Calculated properties

Calculations on Ag2Cr2SiS6 (space group No. 12) with r2SCAN (remark: not the ground state) yield a hole effective mass (harmonic mean over directions) of 1.206 m0 and a largest single-site spin moment (m_max) of 2.853 Bohr magnetons.